Simulation summary

Within rev-vdW-DF2, BH3 on acac-precovered Ru(0001) (2.5 acac/nm²) (1.59 nm² cell, acac: acetylacetonate) is found to have a shortest bond from adsorbate B to surface Ru of 2.15 Å, a shortest bond from adsorbate H to surface Ru of 1.87 Å and a longest B-H bond length within the adsorbate of 1.30 Å.